1. OH-terminated amorphous SiO2 (4.1 OH nm⁻²), reaction O-H* + Ru(acac)3 → O-Ru(acac)2* + Hacac (Ru(acac)3 = tris(acetylacetonato)ruthenium) at a full inhibitor layer of (dimethylamino)trimethylsilane (bound by SiMe3(NMe2) + H* → SiC3H9* + C2H7N; 2.8 per nm²), cell footprint 1.45 nm², gas pressure set to 10 Pa: transition-state theory on rev-vdW-DF2//r2SCAN+rVV10 (remark: not checked against measurements; crowded by its periodic images; from a constrained structure, not a true saddle; one patch of a glass that a learned potential made; the slab has a lower form; with estimated vibrations) Arrhenius activation energy of the reaction from the adsorbed state (250 °C) 4.05 eV, log10 of the rate constant of the reaction from the adsorbed state in s⁻¹ (250 °C) -28.5